When the (100) surface of copper indium aluminum oxide Cu₃In₂AlO₆ (C2/m) (21.1 Å thick) is calculated with PBE+U+D3(BJ), the valence band maximum below the vacuum level is 5.71 eV.
We ran HSEsol on the (110) surface of orthorhombic tridymite (silica) (C222₁) (4.4 Å thick) and found that its valence band maximum below the vacuum level is 9.72 eV. In the lab, SiO2 (amorphous) shows an ionisation energy of 9.4 eV.
When a Si₃Ge₂C₃(110) slab (Fmm2) (4.7 Å thick) is calculated with PBEsol, the valence band maximum below the vacuum level is 4.47 eV.
When the (010) surface of indium gallium nitride InGaN₂ (Pmc2₁) (11.8 Å thick) is calculated with LDA, the valence band maximum below the vacuum level is 5.46 eV.
We ran PBEsol on a two-dimensional crystal of indium gallium selenide In₂GaSe₃ (remark: doubtful) and found that its valence band maximum below the vacuum level is 5.86 eV.
We ran PBE on a slab model of the (100) surface of gallium aluminum arsenide Ga₂Al₃As₅ (~8 Å thick ({110} of the parent cubic lattice), outermost As replaced by Sb) and found that its valence band maximum below the vacuum level is 4.58 eV.
We ran HSE03 on a two-dimensional crystal of WSeTe (P6₃mc) (3L) (remark: doubtful) and found that its valence band maximum below the vacuum level is 3.46 eV.
We ran AM05 on the (001) surface of SiGe (C2/m) (13.4 Å film, hydrogen-capped) and found that its valence band maximum below the vacuum level is 4.55 eV.
When the (001) surface of CaI₂ (calcium iodide) (Pnnm) (11.4 Å thick) is calculated with LDA, the valence band maximum below the vacuum level is 5.95 eV.
We ran LDA on the (010) surface of silver thallium telluride AgTlTe (Pnma) (9.9 Å thick) (remark: doubtful: the cells may differ in a second way, such as a distortion that only some of them made, so their differences needn't come from the stated change) and found that its valence band maximum below the vacuum level is 5.00 eV.
When an In₂AsP(11-20) slab (P3m1) (8.4 Å thick) is calculated with PBE0@PBE, the valence band maximum below the vacuum level is 5.93 eV.
We ran PBE on a double perovskite RuLa₂LiO₆(010) slab (5.8 Å thick) (remark: not the ground state) and found that its valence band maximum below the vacuum level is 4.82 eV.
We ran r2SCAN+rVV10 on a two-dimensional crystal of alpha-molybdenum trioxide (Pnma) (2L) and found that its valence band maximum below the vacuum level is 8.83 eV. When MoO3 (Pnma) is measured, the ionisation energy is 9.5 eV.
We ran PBEsol on the (110) surface of Ca2Ti2MnO8 (C2/m) (10.4 Å film) and found that its valence band maximum below the vacuum level is 5.38 eV.
When a rhombohedral bismuth(11-20) slab (6.9 Å thick) is calculated with PBEsol+D3(BJ), the valence band maximum below the vacuum level is 4.49 eV.
When the (010) surface of HfTiO₄ (hafnium titanate) (P2₁2₁2) (10.1 Å thick) is calculated with vdW-DF-cx, the valence band maximum below the vacuum level is 6.62 eV.